DFT results

We ran CHGNet 0.3.0 (machine-learned potential) on tetragonal Pt8NiPd (P4/m) (ε_biax = +0.8% in the (001) plane) (remark: without LO-TO splitting) and found that its highest zone-center phonon is 156 cm-1. We ran MACE-MPA-0 (machine-learned potential) on tetragonal Ba3BeN2Se (P4/mmm) and found that its lowest optical phonon at the zone centre (negative if imaginary) is -127.7 cm⁻¹. We ran HSE06@PBE on Cd4Te3Se (P-43m) and found that its calculated band gap is 1.3 eV. We ran DFT-LDA on monoclinic Ta2W2Ru (C2/m) and found that its formation energy is -0.1 eV/atom. We ran HSE on Au2Pd2SnSb (R3m) and found that its density of states within about 0.2 eV of the Fermi level is 0.292 states/eV per atom. When monoclinic TiSn2S6 (C2/m) is calculated with rVV10, the volume is 23 Å³/atom. We ran mBEEF on Pb6S3SeTe2 (C2/m) (remark: doubtful: it includes the strain energy of another functional's geometry) and found that its formation energy is -0.5 eV/atom. We ran r²SCAN on LaO2 (C2/m) and found that its shear modulus (Hill average) is 54.04 GPa, its Young's modulus (Hill average) is 142.4 GPa, its Poisson's ratio (Hill average) is 0.318, its longitudinal speed of sound in a polycrystal is 5.749 km/s and its transverse speed of sound in a polycrystal is 2.972 km/s. When tetragonal Fr2NbOF5 (I4mm) is calculated with PET-MAD-S 1.6 (machine-learned potential), the elastic constant C44 is 1.78 GPa, the Poisson's ratio (Hill average) is 0.336, the longitudinal speed of sound in a polycrystal is 1.767 km/s, the transverse speed of sound in a polycrystal is 0.878 km/s and the elastic Debye temperature is 101.8 K. We ran r²SCAN on hexagonal Zr2CTe (P63/mmc) (with the lattice vectors of Zr2BTe) and found that its resistivity from phonons at 300 K (in the basal plane) is 24.65 μΩ cm, its resistivity from phonons at 300 K (along c) is 34.35 μΩ cm, its electron-phonon coupling constant λ is 0.202 and its electrons' mean free path at 300 K is 12.72 nm. We ran GGA-PBEsol on hexagonal Sc3Ir2In3 (P-62m) (with the lattice vectors of Ti3Ir2In3) and found that its density of states within about 0.2 eV of the Fermi level is 0.603 states/eV per atom. When monoclinic PbZn4Te2Se3 (Cm) is calculated with GGA-PBEsol (remark: without LO-TO splitting), the highest zone-center phonon is 221 cm-1.